[binary-encounter-Bethe (BEB) theory on Hartree-Fock orbitals with an ωB97M-V threshold] gaseous Ag(allyl), name: (allyl)silver (remark: not checked against measurements; Hartree-Fock's electronic state may differ from DFT's): total electron-impact ionization cross section at 8 eV = 0.167 Å², total electron-impact ionization cross section at 10 eV = 0.757 Å², total electron-impact ionization cross section at 12 eV = 1.43 Å², total electron-impact ionization cross section at 15 eV = 2.75 Å², total electron-impact ionization cross section at 20 eV = 5.50 Å², total electron-impact ionization cross section at 30 eV = 9.35 Å²
[ωB97M(2)//PBE0-D3(BJ)] gas-phase reaction Ti(OiPr)4 → Ti(OiPr)3 + OiPr (remark: not checked against measurements): enthalpy of bond dissociation at 298 K = 410.6 kJ mol⁻¹